Rh5Sn2Ge (space group Pbam) by r²SCAN -> electrons per atom (filled shells, Rh 4d) 8.4, band centre from the Fermi level (filled shells, Rh 4d) -2.55 eV, electrons per atom (filled shells, Sn 5s) 1.3, band centre from the Fermi level (filled shells, Sn 5s) -8.59 eV, electrons per atom (filled shells, Sn 5p) 2.4, band centre from the Fermi level (filled shells, Sn 5p) -4.41 eV
CeScSi (space group #139) by r²SCAN -> electrons per atom (filled shells, Ce 5d) 2.2, band centre from the Fermi level (filled shells, Ce 5d) -1.63 eV, electrons per atom (filled shells, Ce 4f) 1.1, band centre from the Fermi level (filled shells, Ce 4f) -0.29 eV, electrons per atom (filled shells, Sc 3d) 1.8, band centre from the Fermi level (filled shells, Sc 3d) -1.41 eV